Simulation summary

amorphous Si3N4 with 4.3 NH2 and 4.3 NH per nm², HfCl4 adsorbed on a full inhibitor layer of benzotriazole (bound by benzotriazole + NH2* → C6H4N3* + NH3; 3.4 per nm²), less one molecule per cell,, 1.16 nm² cell
functional: transition-state theory on HSE06-D3(BJ)//r2SCAN+rVV10
remark: not checked against measurements; one patch of a glass that a learned potential made; the slab has a lower form; with estimated vibrations
Arrhenius desorption activation energy of the intact molecule at 250 °C: 1.55 eV
log10 of the first-order rate constant for molecular desorption in s⁻¹ at 150 °C: 0.3
log10 of the first-order rate constant for molecular desorption in s⁻¹ at 250 °C: 3.9
log10 of the first-order rate constant for molecular desorption in s⁻¹ at 350 °C: 6.3

a-SiO2 with a surface OH coverage of 4.1 per nm², H2O adsorbed on a full inhibitor layer of acetic acid (bound by AcOH + OH* → C2H3O2* + H2O; 3.4 per nm²), 1.45 nm² cell
functional: transition-state theory on optB88-vdW//r2SCAN+rVV10
remark: r2SCAN+rVV10 missed its lab check on layers' densities and losses; one patch of a glass that a learned potential made; the slab has a lower form
Arrhenius desorption activation energy of the intact molecule at 250 °C: 0.49 eV
log10 of the first-order rate constant for molecular desorption in s⁻¹ at 150 °C: 10.2
log10 of the first-order rate constant for molecular desorption in s⁻¹ at 250 °C: 11.3
log10 of the first-order rate constant for molecular desorption in s⁻¹ at 350 °C: 12.1
log10 of the first-order rate constant for molecular desorption in s⁻¹ at 450 °C: 12.6

amorphous Al2O3 with 7.2 OH per nm², HfCl4 adsorbed on a full inhibitor layer of acetic acid (bound by AcOH + OH* → C2H3O2* + H2O; 5.4 per nm²), less one molecule per cell,, 1.11 nm² cell
functional: transition-state theory on rev-vdW-DF2//r2SCAN+rVV10
remark: not checked against measurements; one patch of a glass that a learned potential made; the reference layer relaxed to a lower form; the slab has a lower form; with estimated vibrations
Arrhenius desorption activation energy of the intact molecule at 250 °C: 1.44 eV
log10 of the first-order rate constant for molecular desorption in s⁻¹ at 150 °C: 1.0
log10 of the first-order rate constant for molecular desorption in s⁻¹ at 250 °C: 4.3
log10 of the first-order rate constant for molecular desorption in s⁻¹ at 350 °C: 6.5

clean (110) surface of tungsten, (cyclopentadienyl)tris(dimethylamido)hafnium adsorbed on a full inhibitor layer of pyrrole (bound by pyrrole → C4H4N* + ½ H2; 4.7 per nm²), 1.48 nm² cell
functional: transition-state theory on optB88-vdW//r2SCAN+rVV10
remark: not checked against measurements; with estimated vibrations
Arrhenius desorption activation energy of the intact molecule at 250 °C: 1.15 eV
log10 of the first-order rate constant for molecular desorption in s⁻¹ at 150 °C: 5.4
log10 of the first-order rate constant for molecular desorption in s⁻¹ at 250 °C: 8.0
log10 of the first-order rate constant for molecular desorption in s⁻¹ at 350 °C: 9.8

bare Ru(0001), bis(cyclopentadienyl)ruthenium adsorbed on a full inhibitor layer of acetylacetone (enol) (bound by Hacac → C5H7O2* + ½ H2; 2.5 per nm²), 1.57 nm² cell
functional: transition-state theory on rev-vdW-DF2//r2SCAN+rVV10
remark: not checked against measurements; with estimated vibrations
Arrhenius desorption activation energy of the intact molecule at 250 °C: 0.60 eV
log10 of the first-order rate constant for molecular desorption in s⁻¹ at 150 °C: 9.2
log10 of the first-order rate constant for molecular desorption in s⁻¹ at 250 °C: 10.6
log10 of the first-order rate constant for molecular desorption in s⁻¹ at 350 °C: 11.5